First-principles data

According to rev-vdW-DF2, Y2Au (space group Pnma) has a net spin moment of 0.00 μB/atom. According to r²SCAN+rVV10, HfW2O8 (space group C2/m) has a formation energy from the elements of -2.70 eV per atom. At the Meep, on PBEsol level, Sn5Co6Sm3 (space group Immm) (gap: HSE06) shows a best focus (BF) difference between two pitches on the photomask of 8.7 nm and a dense-line contrast of the mask of 93.5 %. According to HSE06, Al2SrSiO3N2 (space group P212121) has a calculated bandgap energy of 5.29 eV.